Simulation summary

Task: estimate the r²SCAN result for the (131) surface of Mn5Ge (Cmmm).
Answer: surface energy 1.38 J/m²

Q: What does r²SCAN give for the (331) facet of OsReTa₂ (Fm3̄m)?
A: The surface energy is 3.07 J/m².

Task: estimate the r²SCAN result for the (010) facet of AlSe₂H (Pm).
Answer: surface energy 0.76 J/m²

Task: estimate the r²SCAN result for the (041) facet of GaRh₅Zr₂ (Pbam).
Answer: surface energy 2.17 J/m²

Task: estimate the r2SCAN+rVV10 result for the (100) surface of Al2SbAs (P-4m2).
Answer: surface energy 0.82 J/m²

Q: What does r²SCAN give for the (112̄0) facet of ordered Mg₀.₅Hg₀.₅Te (R3m)?
A: The surface energy is 0.26 J/m².

Task: estimate the r²SCAN result for the (112) facet of Cu₃AsO₄ (I4̄2m).
Answer: surface energy 0.05 J/m²

Q: What does r²SCAN give for the (011̄) facet of Al₃FeNa₄O₈ (P1) (remark: may be polar)?
A: The surface energy is 1.32 J/m².

Q: What does r²SCAN give for the (101) facet of MoSi2-type ZnTi₂?
A: The surface energy is 2.10 J/m².

Q: What does r²SCAN give for the (100) surface of AgPbF6 (P-1)?
A: The surface energy is 0.17 J/m².

Task: estimate the r²SCAN result for the (101̄3) facet of GaCo₃Fe₂ (P3̄m1).
Answer: surface energy 2.50 J/m²

In experiments on the (111) surface of Si (Fd-3m), the surface energy is 1.23 J/m² (diamond, single crystal, (111) face).
Q: What does r²SCAN give for the (111) facet of diamond cubic Si (Fd3̄m)?
A: The surface energy is 1.77 J/m².